Computed values

We ran DFT-PBEsol on tetragonal stannic selenide (space group #122) (remark: doubtful) and found that its static relative permittivity is 15.6. In experiments on SnSe2 (P-3m1), the static permittivity is 23.2 (in the basal plane, infrared reflectivity).

When Au2CuSiTe4 (space group I-4) is calculated with DFT-PBEsol, the formation enthalpy is -0.02 eV/atom.

When Ti6Ga2As (space group P-62m) is calculated with HSE12s, the calculated E_g is 0.00 eV.

When orthorhombic CsPSSe₂ (space group #71) (-0.8% uniaxial strain along [100]) is calculated with DFT-HSE06, the calculated minimum direct band gap is 2.385 eV, the ΔE vs. the undeformed cell is 0.133 meV atom⁻¹ and the uniaxial normal stress (compression negative) is -0.152 GPa.